{"compound": "amorphous In-Ga-Zn oxide (In:Ga:Zn = 4:1:1)", "system": "In atom (bonded to 5 O and 1 H; to 5 O without the defect; 1.95 Å from the defect) at an O vacancy with one H 2.6 Å away (charge -1; as H on metal; the missing O was bonded to 3 In and 1 Zn; the metals nearest to the vacant site are Ga at 1.7 Å, In at 1.7 Å, In at 2.5 Å, In at 2.9 Å and Zn at 3.2 Å)", "method": "DFT (r2SCAN)", "remark": "such values missed their lab check, which had only other elements; a learned potential made the glass; metals trap two of the electrons, and in HSE06 such forms are almost never as stable as charge +1", "quadrupole coupling constant C_Q of ¹¹⁵In [MHz]": 193, "asymmetry parameter η of the electric field gradient tensor": 0.69}
{"compound": "amorphous In2O3", "system": "In atom (bonded to 6 O at 2.09 to 2.32 Å), defect-free, quenched sample 5", "method": "DFT (r2SCAN)", "remark": "such values missed their lab check, which had only other elements; a learned potential made the glass", "quadrupole coupling constant C_Q of ¹¹⁵In [MHz]": 82, "asymmetry parameter η of the electric field gradient tensor": 0.50}
{"compound": "a-In-Ga-O (cation ratio In:Ga = 2:1)", "system": "In atom (bonded to 5 O; 2.99 Å from the defect) at interstitial H (charge +1; as a hydroxyl; nearest metals Ga at 2.4 Å, Ga at 2.4 Å, Ga at 2.4 Å, In at 2.8 Å and In at 2.9 Å)", "method": "HSE06 on r2SCAN geometries", "remark": "such values missed their lab check, which had only other elements; a learned potential made the glass", "quadrupole coupling constant C_Q of ¹¹⁵In [MHz]": 347}
{"compound": "a-In-Ga-O (cation ratio In:Ga = 3:1)", "system": "In atom (bonded to 6 O; 3.19 Å from the defect) at an O vacancy (charge +2; the missing O was bonded to 3 In; nearest metals In at 2.5 Å, In at 2.6 Å, In at 2.9 Å, Ga at 3.1 Å and In at 3.2 Å)", "method": "HSE06 on r2SCAN geometries", "remark": "such values missed their lab check, which had only other elements; a learned potential made the glass; includes a lasting rearrangement of the glass", "quadrupole coupling constant C_Q of ¹¹⁵In [MHz]": 192}
{"compound": "a-In-Zn-O (cation ratio In:Zn = 5:1)", "system": "In atom (bonded to 5 O at 2.03 to 2.36 Å), defect-free, quenched sample 5", "method": "DFT (r2SCAN)", "remark": "such values missed their lab check, which had only other elements; a learned potential made the glass", "quadrupole coupling constant C_Q of ¹¹⁵In [MHz]": -221, "asymmetry parameter η of the electric field gradient tensor": 0.67}
{"compound": "amorphous 3:1:1 indium-gallium-zinc oxide", "system": "In atom (with a share of the trapped electrons; neighbours O at 2.03, 2.10, 2.26 and 2.52 Å; nearest metal In at 2.85 Å; 1.89 Å from the defect) at an O vacancy (charge 0; the missing O was bonded to 4 In; nearest metals In at 1.8 Å, In at 1.9 Å, In at 2.3 Å, In at 2.8 Å and Zn at 3.8 Å)", "method": "HSE06 on r2SCAN geometries", "remark": "such values missed their lab check, which had only other elements; a learned potential made the glass; the structure isn't a minimum in HSE06; includes a lasting rearrangement of the glass; the sign means little, as η is near 1", "quadrupole coupling constant C_Q of ¹¹⁵In [MHz]": -272, "asymmetry parameter η of the electric field gradient tensor": 0.99}
{"compound": "a-In-Zn-O (cation ratio In:Zn = 2:1)", "system": "In atom (bonded to 6 O; 3.53 Å from the defect) at interstitial H (charge -1; as a hydroxyl; nearest metals In at 2.4 Å, In at 2.7 Å, In at 2.7 Å, In at 2.8 Å and Zn at 2.8 Å)", "method": "DFT (r2SCAN)", "remark": "such values missed their lab check, which had only other elements; a learned potential made the glass; the structure isn't a minimum in HSE06; it may ionize in a larger cell; metals trap two of the electrons, and in HSE06 such forms are almost never as stable as charge +1", "quadrupole coupling constant C_Q of ¹¹⁵In [MHz]": 301, "asymmetry parameter η of the electric field gradient tensor": 0.57}
{"compound": "a-In-Ga-O (cation ratio In:Ga = 1:5)", "system": "In atom (bonded to 5 O at 2.11 to 2.20 Å), defect-free, quenched sample 7", "method": "DFT (r2SCAN)", "remark": "such values missed their lab check, which had only other elements; a learned potential made the glass", "quadrupole coupling constant C_Q of ¹¹⁵In [MHz]": 136, "asymmetry parameter η of the electric field gradient tensor": 0.40}